Computed values

Formula	Space group	System	Theory	Remark	Formation enthalpy [eV]
LaY2InO	P4/mmm	neutral lanthanum antisite on the indium site, 30-atom cell, from the pure elements	r²SCAN+rVV10	-	2.54
BeAcGeH	P3m1	neutral H vacancy, 36-atom cell, from the pure elements	PBEsol	-	1.05
Cd3ZnS2Se2	Cmm2	neutral cadmium antisite on the zinc site, 32-atom cell, from the pure elements	HSE06	doubtful: it includes the strain energy of another functional's geometry	0.28
ScAgP2O7	C2	neutral phosphorus monovacancy, 33-atom cell, from the pure elements	PBEsol	-	11.44
MgTa2N4	Cmcm	neutral tantalum monovacancy, 42-atom cell, from the pure elements	PET-OMat-S (machine-learned potential)	-	10.62
VNi14Ga	P4/mmm	neutral Ni vacancy (site 3 of 5), 32-atom cell, from the pure elements	r2SCAN	doubtful	1.79
Ta4Nb4CN3	P3m1	neutral C interstitial, 48-atom cell, from the pure elements	SevenNet-l3i5 (machine-learned potential)	-	-1.69
PtNi5Se8	I-4m2	neutral nickel monovacancy (4-fold site), 28-atom cell, from the pure elements	PBEsol	-	0.79